Relaxed structures from a DFT study of SiCH3 adsorbed on Sc/Si-terminated ScSi(010) (axes c < a < b)

They can include metastable forms and reference structures, such as a clean host or a free molecule. Learned potentials proposed many of the starting structures, and made any amorphous part.

A slab (CH3Sc32Si33), relaxed in rev-vdW-DF2 with the first 32 atoms held:
69
Lattice="10.8048 0 0 -0.896 10.7675 0 0 0 25" pbc="T T F"
Sc 0.619 0.673 6
Sc 6.022 0.673 6
Sc 3.096 3.365 6
Sc 8.499 3.365 6
Sc 0.171 6.057 6
Sc 5.574 6.057 6
Sc 2.648 8.749 6
Sc 8.051 8.749 6
Si 3.321 0.673 6.562
Si 8.723 0.673 6.562
Si 0.395 3.365 6.562
Si 5.798 3.365 6.562
Si 2.873 6.057 6.562
Si 8.275 6.057 6.562
Si -0.053 8.749 6.562
Si 5.35 8.749 6.562
Si 4.559 2.019 8.182
Si 9.961 2.019 8.182
Si 1.634 4.711 8.182
Si 7.036 4.711 8.182
Si 4.111 7.403 8.182
Si 9.514 7.403 8.182
Si 1.186 10.095 8.182
Si 6.588 10.095 8.182
Sc 1.858 2.019 8.744
Sc 7.26 2.019 8.744
Sc 4.335 4.711 8.744
Sc 9.738 4.711 8.744
Sc 1.41 7.403 8.744
Sc 6.812 7.403 8.744
Sc 3.887 10.095 8.744
Sc 9.289 10.095 8.744
Sc 4.548 2.039 10.947
Sc 9.96 1.984 10.944
Sc 1.645 4.693 10.911
Sc 6.998 4.714 10.941
Sc 4.151 7.415 10.935
Sc 9.512 7.407 10.929
Sc 1.185 10.117 10.946
Sc 6.603 10.091 10.945
Si 9.688 4.665 11.432
Si 1.843 2.024 11.538
Si 7.256 2.021 11.493
Si 4.321 4.732 11.522
Si 1.46 7.434 11.458
Si 6.828 7.4 11.525
Si 3.89 10.107 11.487
Si 9.307 10.082 11.53
Si 0.181 6.007 12.846
Si 8.488 3.361 13.145
Si 2.667 8.776 13.139
Si 0.62 0.657 13.209
Si 6.021 0.681 13.159
Si 3.088 3.388 13.175
Si 5.572 6.066 13.191
Si 8.067 8.75 13.173
Sc 3.327 0.682 13.589
Sc 8.717 0.677 13.586
Sc 5.796 3.372 13.586
Sc 2.794 6.103 13.631
Sc 8.362 6.067 13.634
Sc 5.357 8.761 13.582
Sc 0.369 3.438 13.666
Sc -0.023 8.629 13.694
Si 0.082 6.175 15.154
H 1.356 3.887 15.833
H 10.346 3.661 15.856
C 0.378 4.385 16.008
H 0.362 4.581 17.089

A slab (CH3Sc32Si33), relaxed in rev-vdW-DF2 with the first 32 atoms held:
69
Lattice="10.8048 0 0 -0.896 10.7675 0 0 0 25" pbc="T T F"
Sc 0.619 0.673 6
Sc 6.022 0.673 6
Sc 3.096 3.365 6
Sc 8.499 3.365 6
Sc 0.171 6.057 6
Sc 5.574 6.057 6
Sc 2.648 8.749 6
Sc 8.051 8.749 6
Si 3.321 0.673 6.562
Si 8.723 0.673 6.562
Si 0.395 3.365 6.562
Si 5.798 3.365 6.562
Si 2.873 6.057 6.562
Si 8.275 6.057 6.562
Si -0.053 8.749 6.562
Si 5.35 8.749 6.562
Si 4.559 2.019 8.182
Si 9.961 2.019 8.182
Si 1.634 4.711 8.182
Si 7.036 4.711 8.182
Si 4.111 7.403 8.182
Si 9.514 7.403 8.182
Si 1.186 10.095 8.182
Si 6.588 10.095 8.182
Sc 1.858 2.019 8.744
Sc 7.26 2.019 8.744
Sc 4.335 4.711 8.744
Sc 9.738 4.711 8.744
Sc 1.41 7.403 8.744
Sc 6.812 7.403 8.744
Sc 3.887 10.095 8.744
Sc 9.289 10.095 8.744
Sc 4.542 2.035 10.947
Sc 9.955 1.978 10.938
Sc 1.644 4.702 10.91
Sc 6.997 4.709 10.944
Sc 4.151 7.413 10.938
Sc 9.511 7.405 10.93
Sc 1.185 10.134 10.943
Sc 6.601 10.083 10.947
Si 9.691 4.658 11.441
Si 1.459 7.454 11.441
Si 1.837 2.036 11.531
Si 7.253 2.016 11.49
Si 4.317 4.73 11.531
Si 6.828 7.39 11.535
Si 3.89 10.102 11.49
Si 9.303 10.08 11.535
Si 0.188 6.041 12.823
Si 8.483 3.343 13.146
Si 2.669 8.767 13.146
Si 0.615 0.684 13.202
Si 6.021 0.674 13.159
Si 3.082 3.379 13.174
Si 5.562 6.06 13.203
Si 8.068 8.733 13.188
Sc 3.323 0.682 13.586
Sc 8.717 0.667 13.588
Sc 5.789 3.361 13.586
Sc 5.355 8.755 13.588
Sc 0.361 3.468 13.651
Sc 8.361 6.024 13.665
Sc 2.767 6.082 13.651
Sc -0.013 8.666 13.665
Si -0.004 6.219 15.111
H 1.217 3.894 15.837
H 2.412 5.19 15.838
C 1.315 5.002 15.957
H 1.138 5.165 17.033

A slab (CH3Sc32Si33), relaxed in rev-vdW-DF2 with the first 32 atoms held:
69
Lattice="10.8048 0 0 -0.896 10.7675 0 0 0 25" pbc="T T F"
Sc 0.619 0.673 6
Sc 6.022 0.673 6
Sc 3.096 3.365 6
Sc 8.499 3.365 6
Sc 0.171 6.057 6
Sc 5.574 6.057 6
Sc 2.648 8.749 6
Sc 8.051 8.749 6
Si 3.321 0.673 6.562
Si 8.723 0.673 6.562
Si 0.395 3.365 6.562
Si 5.798 3.365 6.562
Si 2.873 6.057 6.562
Si 8.275 6.057 6.562
Si -0.053 8.749 6.562
Si 5.35 8.749 6.562
Si 4.559 2.019 8.182
Si 9.961 2.019 8.182
Si 1.634 4.711 8.182
Si 7.036 4.711 8.182
Si 4.111 7.403 8.182
Si 9.514 7.403 8.182
Si 1.186 10.095 8.182
Si 6.588 10.095 8.182
Sc 1.858 2.019 8.744
Sc 7.26 2.019 8.744
Sc 4.335 4.711 8.744
Sc 9.738 4.711 8.744
Sc 1.41 7.403 8.744
Sc 6.812 7.403 8.744
Sc 3.887 10.095 8.744
Sc 9.289 10.095 8.744
Sc 4.599 2.029 10.938
Sc 9.96 2.02 10.93
Sc 7.049 4.699 10.947
Sc 1.632 4.75 10.943
Sc 4.094 7.418 10.947
Sc 9.507 7.362 10.938
Sc 1.196 10.085 10.91
Sc 6.549 10.093 10.943
Si 1.907 2.07 11.442
Si 9.243 10.041 11.441
Si 7.276 2.006 11.535
Si 4.338 4.718 11.49
Si 9.751 4.696 11.535
Si 1.389 7.419 11.531
Si 6.804 7.399 11.49
Si 3.869 10.114 11.53
Si 0.637 0.656 12.825
Si 3.117 3.383 13.146
Si 8.034 8.727 13.146
Si 6.011 0.676 13.202
Si 8.516 3.349 13.187
Si 0.167 6.067 13.202
Si 5.572 6.058 13.159
Si 2.634 8.763 13.173
Sc 3.217 0.699 13.649
Sc 5.803 3.371 13.588
Sc 2.875 6.067 13.586
Sc 8.269 6.051 13.588
Sc 5.34 8.745 13.586
Sc -0.087 8.85 13.65
Sc 8.808 0.64 13.665
Sc 0.435 3.282 13.666
Si 0.439 0.837 15.113
H 0.765 9.281 15.836
H 1.956 10.581 15.84
C 0.86 10.388 15.961
H 0.684 10.547 17.038

A slab (CH3Sc32Si33), relaxed in rev-vdW-DF2 with the first 32 atoms held:
69
Lattice="10.8048 0 0 -0.896 10.7675 0 0 0 25" pbc="T T F"
Sc 0.619 0.673 6
Sc 6.022 0.673 6
Sc 3.096 3.365 6
Sc 8.499 3.365 6
Sc 0.171 6.057 6
Sc 5.574 6.057 6
Sc 2.648 8.749 6
Sc 8.051 8.749 6
Si 3.321 0.673 6.562
Si 8.723 0.673 6.562
Si 0.395 3.365 6.562
Si 5.798 3.365 6.562
Si 2.873 6.057 6.562
Si 8.275 6.057 6.562
Si -0.053 8.749 6.562
Si 5.35 8.749 6.562
Si 4.559 2.019 8.182
Si 9.961 2.019 8.182
Si 1.634 4.711 8.182
Si 7.036 4.711 8.182
Si 4.111 7.403 8.182
Si 9.514 7.403 8.182
Si 1.186 10.095 8.182
Si 6.588 10.095 8.182
Sc 1.858 2.019 8.744
Sc 7.26 2.019 8.744
Sc 4.335 4.711 8.744
Sc 9.738 4.711 8.744
Sc 1.41 7.403 8.744
Sc 6.812 7.403 8.744
Sc 3.887 10.095 8.744
Sc 9.289 10.095 8.744
Sc 4.577 2.002 10.915
Sc 9.935 2.022 10.943
Sc 1.615 4.728 10.915
Sc 9.52 7.394 10.945
Sc 1.191 10.069 10.943
Sc 6.579 10.101 10.945
Sc 7.061 4.707 10.95
Sc 4.105 7.427 10.95
Si 1.817 1.975 11.431
Si 7.258 2.027 11.533
Si 9.744 4.7 11.533
Si 4.373 4.752 11.458
Si 1.418 7.401 11.533
Si 6.811 7.401 11.497
Si 3.876 10.1 11.533
Si 9.288 10.094 11.489
Si 3.086 3.353 12.83
Si 0.616 0.669 13.124
Si 6.019 0.675 13.171
Si 8.512 3.363 13.208
Si 0.174 6.054 13.171
Si 5.578 6.061 13.151
Si 8.051 8.749 13.159
Si 2.646 8.762 13.207
Sc 8.732 0.67 13.59
Sc 8.269 6.059 13.592
Sc 5.352 8.743 13.592
Sc -0.057 8.758 13.589
Sc 3.315 0.806 13.661
Sc 0.529 3.371 13.663
Sc 5.7 3.358 13.673
Sc 2.874 5.96 13.672
Si 3.272 3.561 15.148
H 2.241 1.16 15.834
H 0.949 2.35 15.82
C 2.051 2.251 15.981
H 2.191 2.417 17.062
